Computed values

Task: estimate the r2SCAN+D3(BJ) result for AuAgS2 in #12.
Answer: volume 20 Å³ per atom

Task: estimate the PET-MAD-S 1.6 (machine-learned potential) result for GaAl2N3 in Imm2.
Answer: volume 11 Å³ per atom

Q: What does r2SCAN+SOC give for SrAu2Ga2 in P4/nmm (at 4 GPa)?
A: The volume is 20 Å³ per atom.

Task: estimate the DFT (r2SCAN) result for Cu2CdGeTe4 in Ama2.
Answer: volume 29 Å³ per atom

Q: What does DFT-PBEsol give for Nb3Ta8 in #12 (at 3 GPa)?
A: The volume is 17 Å³ per atom.

Q: What does DFT (r2SCAN) give for Cd6TiO8 in Fm-3m (at 2 GPa)?
A: The volume is 13 Å³ per atom.

Q: What does DFT (r2SCAN) give for Sn2Si4C5Ge in #25?
A: The volume is 14 Å³ per atom.

Q: What does DFT-PBEsol give for NiFeSe4 in #14?
A: The volume is 16 Å³ per atom.